DFT results

Formula & Space group & Functional & net spin moment [μB per atom] \\
\hline
rhombohedral NiRhF6 & R-3, rhombohedral & r²SCAN & 0.4 \\
orthorhombic Ti2IBrCl2 & Pmn2_1, orthorhombic & r2SCAN+U+rVV10 & 0.0 \\
cubic RbMg4Mn6O15 & Im-3m, cubic & r²SCAN & 0.8 \\
Sr2Ru3O8 & C2/m & r²SCAN & 0.0 \\
TiVO3 & R3c & r2SCAN+U & 0.0 \\
triclinic Cu5Sc5O13 & P1, triclinic & r²SCAN & 0.0 \\
LaFeP & P4/nmm & r2SCAN+rVV10 & 0.0 \\
cubic Cu6InO8 & Fm-3m, cubic & r²SCAN & 0.1 \\
monoclinic Ga2V3O8 & C2/c, monoclinic & r2SCAN+U & 0.1 \\
hexagonal La2Fe2I & P6_3/mmc, hexagonal & r2SCAN+rVV10 & 0.0 \\
Sn2MoO6 & P42/mnm & r2SCAN+U & 0.0 \\
rhombohedral Ba4Mn3ScO12 & R-3m, rhombohedral & r²SCAN & 0.0 \\
Mn2CrO5 & P-1 & r²SCAN & 0.5 \\
orthorhombic CuMnO3F & Imma, orthorhombic & r²SCAN & 0.0 \\
monoclinic Ta12NbO33 & C2, monoclinic & r²SCAN & 0.0 \\